Calculated properties

We ran PBEsol on an isolated sheet of Sn2HfS6 (+1.2% biaxial strain in its plane) and found that its VBM depth below vacuum is 6.7 eV.
We ran LDA on an isolated sheet of AgAs2BiSe6 (remark: doubtful) and found that its VBM depth below vacuum is 5.8 eV.
When an isolated sheet of ZnSnSe2 (+3.6% biaxial strain in its plane) is calculated with PBEsol (remark: doubtful), the VBM depth below vacuum is 5.4 eV.
When an isolated sheet of ordered SnSe0.5Te0.5 is calculated with LDA, the VBM depth below vacuum is 4.2 eV.
We ran WC on a sheet of As4S3Te3 (+3% biaxial strain in its plane) (remark: doubtful) and found that its VBM depth below vacuum is 6.1 eV.
When an isolated sheet of Sn2TiSe6 (+4% biaxial strain in its plane) is calculated with PBEsol, the VBM depth below vacuum is 5.9 eV.
When an isolated sheet of CdI2 is calculated with HSE06, the VBM depth below vacuum is 7.2 eV.
We ran HSE06 on an isolated sheet of PbFBr and found that its VBM depth below vacuum is 7.9 eV.
We ran r2SCAN+SOC on an isolated sheet of TiS2 and found that its VBM depth below vacuum is 6.1 eV.
We ran r2SCAN on an isolated sheet of ordered In0.75Ga0.25Te (+1.5% uniaxial strain along a shortest lattice vector, other dimensions held) and found that its VBM depth below vacuum is 5.6 eV.
We ran LDA on an isolated sheet of YTeCl (remark: doubtful) and found that its VBM depth below vacuum is 6.1 eV.
When an isolated sheet of AmOBr is calculated with LDA+U+SOC, the VBM depth below vacuum is 6.3 eV.